DFT results

(2×1)-reconstructed Si(100) carrying one F on every dimer atom, etch step (*Si)2(*SiF)GeF + HF(g) → (*Si)(*SiF)GeF2 + *SiH (HF breaking the Ge-Si back bond; Ge in place of the reacting Si atom), in-plane supercell area: 1.18 nm2 by ωB97M-V//r2SCAN+rVV10 with a CCSD(T) cluster correction (remark: r2SCAN+rVV10 missed its lab check on barriers) → forward activation barrier starting from the adsorbed reactant 2.20 eV, ETS relative to the separated reactants 1.70 eV, reverse barrier 1.52 eV